* α-cristobalite SiO2(101) with 4.9 single silanols per nm², band of the O-H stretch of weakly hydrogen-bonded OH bonded to Si (one mode per cell) at the reacting site before the step O-SiMe3* + ZnEt2 → O-ZnEt* + SiMe3Et (earlier: SiMe3(NMe2) binds at O-H and loses NMe2 as HNMe2), 1.6 nm² cell: DFT (PBEsol) average length of the stretching bonds 0.978 Å